## m-HfO$_2$ (111) slab in vacuum (P21/c, 5 cation layers), with 3 HCl taken up on each face per 49 Å² cell
r²SCAN+rVV10 results
remark: not checked against measurements
⟨q$_{Bader}$⟩ of cations in cation layer 1 (surface layer = 1, average of both faces): 2.63 e
⟨q$_{Bader}$⟩ of cations in cation layer 2 (surface layer = 1, average of both faces): 2.65 e
⟨q$_{Bader}$⟩ of cations in cation layer 3 (surface layer = 1, average of both faces): 2.66 e